Computed values

At the transition-state theory on optB88-vdW//r²SCAN+rVV10 level, the reaction [C4H9O3P]H* + MoO2Cl2 → [C4H9O3P]MoOCl2(OH)* at a full inhibitor layer of butylphosphonic acid (bound by BuPO3H2 → PC4H10O3* + ½ H2; 5.4 per nm²), less one molecule per cell, on W (110), bare (1.48 nm² supercell, gas pressure 10 Pa) (remark: not checked against measurements; from a constrained structure, not a true saddle; its electronic state is in doubt; the adsorbed precursor is ionized, so this holds only at about one per cell; the reference layer relaxed to a lower form; the top may be a constrained point on the way into the layer; with estimated vibrations) shows an Arrhenius activation energy of the reaction from the adsorbed state at 400 °C of 0.57 eV and a lg(k/s⁻¹) for the reaction starting from the adsorbed state, 400 °C of 7.9.
At the r²SCAN+rVV10 level, the etch step *RuCl + *Cl → RuCl2(g) (the Ru is an adatom, and takes Cl from the terrace) on Ru(0001) with 6.0 Cl per nm² on its terrace (1.01 nm² cell) (remark: not checked against measurements) shows an energy change of the surface reaction up to the adsorbed products, without desorption of 0.08 eV and a reaction energy to the adsorbed product in its lowest form found of -0.54 eV.
At the rev-vdW-DF2//r²SCAN+rVV10 level, the reaction AlCl* + F* + SiCl4(g) → AlCl2* + SiFCl3(g) at a top Al atom (originally bonded to 3 N and 3 F) on AlN(0001), with three F for every four top Al atoms (1.33 nm² surface cell) (remark: not checked against measurements; the polar slab has an unscreened field) shows a ΔE_uptake of the ligand of -0.51 eV.
At the transition-state theory on optB88-vdW//r²SCAN+rVV10 level, the reaction [C2F3O2]* + MoCl5 → Cl* + [C2F3O2]MoCl4 at a full inhibitor layer of CF3COOH (bound by CF3COOH + NH2* → C2O2F3* + NH3; 3.4 per nm²) on amorphous Si3N4 with 4.3 NH2 and 4.3 NH per nm² (1.16 nm² cell, gas at 10 Pa) (remark: not checked against measurements; its edge-sharing tetrahedra may be unusually reactive; one patch of a glass that a learned potential made; the slab has a lower form; with estimated vibrations) shows a log₁₀ of the net reaction rate per surface site (s⁻¹) at 250 °C, side reactions ignored of -13.7, a log₁₀ of the net reaction rate per surface site (s⁻¹) at 400 °C, side reactions ignored of -11.1 and a log₁₀ of the net reaction rate per surface site (s⁻¹) at 550 °C, side reactions ignored of -9.4.
According to r²SCAN+rVV10//rev-vdW-DF2, the reaction AlH(N(CH3)2)2* → AlH(N(CH3)2)* + N(CH3)2* on Al-terminated RuAl(100) (remark: this method puts whole depositions too far uphill) has a ΔEr (each adsorbed species calculated separately) of 1.21 eV.
According to r²SCAN+rVV10//rev-vdW-DF2, solid-phase Co(C5H5)2 (hypothetical P21/c molecular crystal with 2 formula units in the primitive cell, packing taken from the Fe analog) (remark: the same calculation in rev-vdW-DF2 missed its lab check on differences between like compounds) has an electronic sublimation energy (no vibrational corrections) of 87.1 kJ mol⁻¹ and a latent heat of sublimation at 298 K of 81.6 kJ mol⁻¹.
According to B2GP-PLYP-D3(BJ)//ωB97X-D3(BJ), the gas-phase dissociative electron attachment e⁻ + furan → C4H3O (SMILES [c]1ccoc1) + H⁻ (remark: not checked against measurements) has a thermochemical threshold Eth(0 K) of 4.58 eV.
According to rev-vdW-DF2 on r²SCAN+rVV10 geometries, the reaction Si-C + H2S → Si-SH + H-C of one molecule with one Si-C bond in hydrogenated amorphous silicon carbonitride (SiCN:H) with 39% H (modelled as Si36N22C28H54) (at one 1.92 Å bond picked for a low transition state, with the attacked Si bonded to 2 N and 2 C, and the leaving C to 1 H and 3 Si at angles of 93°, 102° and 146° to the bond) (remark: barely checked against measurements; the glass is a bond-switching model; probably about 0.2 eV too low, to judge by coupled cluster on molecules; a higher saddle may lie on the way) has an E(TS) − E(free molecule) − E(empty glass) of 0.61 eV and a reaction barrier measured from the molecule's most stable state beside the bond of 1.09 eV.
According to HSE06 on r²SCAN geometries, an O atom (bonded to 2 Ga and 1 Zn at 1.81 to 1.93 Å) in amorphous ternary oxide containing gallium and zinc in a mole ratio of 2 to 1 (defect-free, melt-quenched sample 2) (remark: such values missed their lab check; a learned potential made the glass) has a ¹⁷O quadrupolar coupling constant C_Q of 6.07 MHz.
According to r²SCAN + T-matrix and Boltzmann transport, B on Zn's site in wurtzite ZnO (P63mc) (charge +1, no free-carrier scattering, 1e20 defects/cm³) (remark: this method missed its lab check on dopants that give free carriers; the defect's scattering is probably a little low) has an avg. phonon-defect scattering rate (ΔIFC only, f = 1.5 THz) of 2.3 ns⁻¹, an avg. phonon-defect scattering rate (ΔIFC only, f = 2 THz) of 6.1 ns⁻¹, an avg. phonon-defect scattering rate (ΔIFC only, f = 3 THz) of 40 ns⁻¹ and an avg. phonon-defect scattering rate (ΔIFC only, f = 4 THz) of 58 ns⁻¹.
According to PBE0-D3(BJ)//ωB97X-D3(BJ), gaseous MnF4 (name: manganese tetrafluoride) (remark: not checked against measurements) has an IE_ad of 12.01 eV, an electron affinity (vertical) of 3.75 eV, an adiabatic electron affinity EA_ad of 5.04 eV and a vertical photodetachment energy of the anion of 6.28 eV.
At the transition-state theory with Eckart tunneling on r²SCAN-D4//ωB97X-D3(BJ) level, the gas-phase reaction C6H5NH2 + Si(O)(OSiH3)2 → Si(OH)(OSiH3)2(NHC6H5) (second reactant: a molecular model of a silanone, which is an Si=O; surface modeled: silica) (remark: not checked against measurements; in ωB97M-V at 300 °C it's limited by collisions, so only an upper bound; overstated, as the saddle lies below the reactants) shows a base-10 logarithm of the limiting high-pressure rate constant k∞ in cm³ molecule⁻¹ s⁻¹ at 100 °C of -9.5, a base-10 logarithm of the limiting high-pressure rate constant k∞ in cm³ molecule⁻¹ s⁻¹ at 200 °C of -9.5, a base-10 logarithm of the limiting high-pressure rate constant k∞ in cm³ molecule⁻¹ s⁻¹ at 300 °C of -9.5 and a base-10 logarithm of the limiting high-pressure rate constant k∞ in cm³ molecule⁻¹ s⁻¹ at 400 °C of -9.6.